We ran r2SCAN on near-interfacial O_i defect in an a-ZrO2/a-Al2O3 stack (4.9 Å into the amorphous Al2O3 from interface 1, bonded to 2 Al + 1 O at charge +2, bonded to 4 Al at charge -2) (remark: one site in one model; a metastable level in HSE06; includes a wider rearrangement of the stack; not converged with the cell's size; the same calculation in HSE06 missed its lab check) and found that its 0/-1 trap level above the valence band edge of amorphous ZrO2 is 1.25 eV and its -1/-2 trap level above the valence band edge of amorphous ZrO2 is 1.11 eV.
When near-interfacial O_i defect in an a-ZrO2/a-SiO2 stack (0.8 Å into the amorphous ZrO2 from interface 1, bonded to 2 O at charge +2, bonded to 3 Zr at charge -2) is calculated with TASK (remark: one site in one model; the defect moves or rebonds away from this site; not converged with the cell's size; its depth differs with its charge; the same calculation in HSE06 missed its lab check), the +2/0 trap level above the valence band edge of amorphous ZrO2 is 0.35 eV and the 0/-2 trap level above the valence band edge of amorphous ZrO2 is 1.07 eV.